Calculated properties

* an isolated pair of neutral Ir and Tl atoms, lowest electronic state found, spin-unrestricted: scalar-relativistic Hartree-Fock (remark: unlike r2SCAN's) net number of unpaired spins (0.45 Å apart) 2
* bare Si(100), with buckled dimers (p(2×2)), C atom (bonded to 3 H and S) of intact adsorbed MeSH, coverage 0.85 per nm²: PBEsol ΔSCF on r2SCAN+rVV10 geometries (remark: not checked against measurements; at best metastable, as a reacted form is lower; less sure, as electrons probably drifted into a level that the hole pulls down) core-level C 1s binding-energy shift (relative to C bonded to 3 H and S in gaseous MeSH) -1.01 eV
* gas-phase reaction MoOCl4 + SiF(OH)(OSiH3)2 → MoO(OSiF(OSiH3)2)Cl3 + HCl, second reactant: a molecular model of a silanol beside a fluoride; surface modeled: silica: transition-state theory with Eckart tunneling on PBE0-D3(BJ)//ωB97X-D3(BJ) (remark: not checked against measurements) log10 of the rate constant in cm³ molecule⁻¹ s⁻¹ (100 °C, high-pressure limit) -18.3, log10 of the rate constant in cm³ molecule⁻¹ s⁻¹ (200 °C, high-pressure limit) -18.0, log10 of the rate constant in cm³ molecule⁻¹ s⁻¹ (300 °C, high-pressure limit) -17.8, log10 of the rate constant in cm³ molecule⁻¹ s⁻¹ (400 °C, high-pressure limit) -17.6
* the reaction CN* → C* + N* on Mo(321): r2SCAN+rVV10//rev-vdW-DF2 (remark: not checked against measurements) reaction energy (each species adsorbed separately) -0.23 eV